First-principles data

| Formula | Space group | Method | Remark | Result |
|---|---|---|---|---|
| Nb₆RuZn | I4/mmm | r2SCAN meta-GGA | - | computed band gap E_g 0.0 eV |
| ordered RhSb₀.₅As₀.₅ | P2₁/m | r2SCAN meta-GGA | - | mean atoms-in-molecules (AIM) basin volume for Rh 16.5 Å3; mean atoms-in-molecules (AIM) basin volume for Sb 19.1 Å3; mean atoms-in-molecules (AIM) basin volume for As 16.5 Å3 |
| BaAu₂S₂ | I4₁/amd | r2SCAN+rVV10 | - | ⟨q_Bader⟩(Ba) 1.51 e; ⟨q_Bader⟩(Au) 0.05 e; ⟨q_Bader⟩(S) -0.80 e |
| CuMg₂TeO₆ | P1 | r2SCAN meta-GGA | - | volume 11 Å³ per atom |
| CmTeCl | P4/nmm | HSE06 hybrid DFT | - | computed direct gap E_g^dir 0.78 eV |
| VMnRu₂ | P4/mmm | r2SCAN meta-GGA | metallic, and in good metals electrons carry most of the heat | Pugh's ratio B/G 1.95; speed of sound (longitudinal) 6.50 km s⁻¹; shear sound velocity 3.58 km s⁻¹; mean sound velocity v_m 3.99 km s⁻¹; Debye temperature 501 K; minimal lattice thermal conductivity (k_min) 1.3 W/m-K |
| Sr2AgGe2 | C2/m | r2SCAN meta-GGA | - | mean atoms-in-molecules (AIM) basin volume for Sr 20.6 Å3; mean atoms-in-molecules (AIM) basin volume for Ag 27.0 Å3; mean atoms-in-molecules (AIM) basin volume for Ge 32.7 Å3 |
| Hf3Ir2Zn3 | P-62m | r2SCAN meta-GGA | - | elastic tensor component C11 184 GPa; elastic tensor component C12 111 GPa; elastic tensor component C13 125 GPa; elastic tensor component C33 162 GPa; elastic tensor component C44 81.3 GPa |
| K2Mg3SiAs4 | C222 | r2SCAN + SOC | - | hole-band spin splitting 25 meV; conduction-band spin splitting 3 meV |
| Au₄InSn₂Bi | I4/mmm | r2SCAN meta-GGA | - | enthalpy of formation -0.1 eV/atom |
| CaYSc₂S₄ | P2/m | r2SCAN meta-GGA | - | small-sphere absorption in water over the 400–700 nm range 44 μm²/μm³; small-sphere absorption in water over the 700–1350 nm range 10 μm²/μm³ |
| RbZnPuF6 | Imma | r2SCAN+U | - | n(Rb 4p) per atom summed over filled states 6.0; rubidium 4p band centre (filled states only, valence band top at zero) -10.20 eV; n(Zn 3d) per atom summed over filled states 10; zinc 3d band centre (filled states only, valence band top at zero) -5.38 eV; n(Pu 6d) per atom summed over filled states 0.9; plutonium 6d band centre (filled states only, valence band top at zero) -5.79 eV |